GGA-PBEsol predicts that SrAcPt₂Sb₂ [P3̄m1] has a phonon-limited resistivity along the most conductive direction at 300 K, including spin-orbit coupling of 24.56 uOhm cm, a ratio of the largest to the smallest principal resistivity with spin-orbit coupling (SOC) of 27.94, a ρ_ph(77 K) from Ziman's formula (SOC included) of 7.84 uOhm cm, a phonon-limited temperature coefficient of resistivity α (300 K, SOC included) of 0.343 % per K, an electron transport lifetime τ_tr at 300 K (Drude model, SOC included) of 12.5 fs and an unscreened plasma energy ħω_p (PBEsol, spin-orbit interaction included) of 3.28 eV.
GGA-PBEsol predicts that Ta₂ReTc [Fm3̄m] has a phonon-limited resistivity along the most conductive direction at 300 K, including spin-orbit coupling of 4.65 uOhm cm, a ratio of the largest to the smallest principal resistivity with spin-orbit coupling (SOC) of 1, a ρ_ph(77 K) from Ziman's formula (SOC included) of 0.60 uOhm cm, a phonon-limited temperature coefficient of resistivity α (300 K, SOC included) of 0.372 % per K, an electron transport lifetime τ_tr at 300 K (Drude model, SOC included) of 42.5 fs and an unscreened plasma energy ħω_p (PBEsol, spin-orbit interaction included) of 4.97 eV.
GGA-PBEsol gives MgIr₂Al [Fm3̄m] a phonon-limited resistivity along the most conductive direction at 300 K, including spin-orbit coupling of 3.92 uOhm cm, a ratio of the largest to the smallest principal resistivity with spin-orbit coupling (SOC) of 1, a ρ_ph(77 K) from Ziman's formula (SOC included) of 0.64 uOhm cm, a phonon-limited temperature coefficient of resistivity α (300 K, SOC included) of 0.367 % per K, an electron transport lifetime τ_tr at 300 K (Drude model, SOC included) of 29.6 fs and an unscreened plasma energy ħω_p (PBEsol, spin-orbit interaction included) of 6.49 eV.